Computed values

r2SCAN run on Zr6RuAs2 (space group #189) finished: net magnetic moment μ = 0.0 Bohr magnetons per atom
r2SCAN run on YGaSi (space group #119) finished: net magnetic moment μ = 0.0 Bohr magnetons per atom
r2SCAN+rVV10 run on BaAgO2Br (space group Fmmm) finished: net magnetic moment μ = 0.0 Bohr magnetons per atom
r2SCAN+rVV10 run on NaScZr2Se6 (space group #162) finished: net magnetic moment μ = 0.0 Bohr magnetons per atom
PBE run on KLuO2 (space group #166) finished: net magnetic moment μ = 0.0 Bohr magnetons per atom
r2SCAN run on BeBO2F (space group P21) finished: net magnetic moment μ = 0.0 Bohr magnetons per atom
r2SCAN+U run on Mg2TiTcO6 (space group #146) finished: net magnetic moment μ = 0.0 Bohr magnetons per atom
r2SCAN run on CdAu2O2 (space group C2/c) finished: net magnetic moment μ = 0.0 Bohr magnetons per atom
r2SCAN+rVV10 run on BeNb4Te2Cl2 (space group #139) finished: net magnetic moment μ = 0.0 Bohr magnetons per atom
r2SCAN run on NaCuMn3Se4 (space group Cmme) finished: net magnetic moment μ = 0.0 Bohr magnetons per atom
optB86b-vdW run on Pb2CdF6 (space group #139) finished: net magnetic moment μ = 0.0 Bohr magnetons per atom
r2SCAN+U run on CoMoO(PO4) (space group #15) finished: net magnetic moment μ = 0.0 Bohr magnetons per atom